DFT results

## chalcopyrite AgAlSe2 in I-42d, +1.6% uniaxial strain along [110], other dimensions held
r2SCAN0 results
E_onset (α = 10 μm⁻¹): 4.468 eV
reflectance at 589 nm: 16.34 %
589 nm refractive index: 2.357
Im(ñ) at 589 nm: 0.000
193 nm refractive index: 2.694
Im(ñ) at 193 nm: 1.315
experiment: unstrained AgAlSe2 (chalcopyrite, I-42d): refractive index = 2.47

## hexagonal NbB2, under +4.5% shear between [11-20] and [0001]
DFT-LDA results
density of states within about 0.2 eV of the Fermi energy: 0.336 states/eV per atom
Fermi-surface average of v_F: 8.157 10⁵ m/s
strain energy per atom: 13.72 meV per atom
shear stress component: 10.65 GPa